We ran PBEsol+DMFT on CuAl2-type iron digermanide (uniaxial strain ∥ [001]: -2.4%, transverse dimensions constant) and found that its largest screened d-shell local moment in the paramagnetic phase is 0.923 μ_B, its max. instantaneous d moment is 1.882 μ_B and its effective mass enhancement is 2.667.
When CsVS2 (space group C2/c) (-3% uniaxial strain along [010]) is calculated with PBEsol+DMFT, the largest screened d-shell local moment in the paramagnetic phase is 0.784 μ_B, the max. instantaneous d moment is 1.850 μ_B and the effective mass enhancement is 1.985.